At the r²SCAN+rVV10 level, the reaction C4H9S* + H* → BuSH at a full inhibitor layer of butanethiol (bound by BuSH + OH* → C4H9S* + H2O; 3.8 per nm²) on hydroxylated m-HfO2(-111) (2.3 terminal OH/nm², 2.3 bridging OH/nm²) (1.31 nm² cell) (remark: the saddle may be that of another motion) shows a Bader net atomic charge of the reacting Hf at the saddle point of 2.68 e, a Bader net atomic charge of the reacting O at the saddle point of -1.26 e, a Bader net atomic charge of the reacting H at the saddle point of 0.02 e and a Bader net atomic charge of the reacting S at the saddle point of -0.08 e.
At the r²SCAN+rVV10 level, the reaction HfCl4 → HfCl3* + Cl* at a full inhibitor layer of 1-hexene (bound by BuCHCH2 → C6H11* + ½ H2; 2.7 per nm²), less one molecule per cell, on clean (111) facet of Cu (1.48 nm² cell) (remark: the inhibitors move aside, over an unknown barrier) shows a Bader net atomic charge of the reacting Hf at the saddle point of 2.17 e and a Bader net atomic charge of the reacting Cl at the saddle point of -0.60 e.
According to r²SCAN+rVV10, the reaction HfCl4 → HfCl3* + Cl* at a full inhibitor layer of aniline (bound by aniline → C6H6N* + ½ H2; 3.4 per nm²) on W-terminated WC(0001), bare (0.88 nm² cell) (remark: the inhibitors move aside, over an unknown barrier; the layer has a lower form) has a Bader net atomic charge of the reacting Hf at the saddle point of 2.35 e and a Bader net atomic charge of the reacting Cl at the saddle point of -0.66 e.
At the r²SCAN+rVV10 level, the reaction HfCp(NMe2)3 → Hf(NMe2)3* + C5H5* (HfCp(NMe2)3 = (cyclopentadienyl)tris(dimethylamido)hafnium) on clean (100) surface of TiC (1.21 nm² cell) (remark: a structure isn't fully relaxed; the saddle covers only part of the step) shows a Bader net atomic charge of the reacting Hf at the saddle point of 2.29 e.
At the r²SCAN+rVV10 level, the reaction HfCl4 → HfCl3* + Cl* at a full inhibitor layer of (dimethylamino)dimethyl(3,3,3-trifluoropropyl)silane (bound by SiMe2(C2H4CF3)(NMe2) → SiC7H15NF3* + ½ H2; 1.9 per nm²), less one molecule per cell, on bare Ru(0001) (1.57 nm² cell) (remark: an unconfirmed saddle; the inhibitors move aside, over an unknown barrier) shows a Bader net atomic charge of the reacting Hf at the saddle point of 1.98 e and a Bader net atomic charge of the reacting Cl at the saddle point of -0.52 e.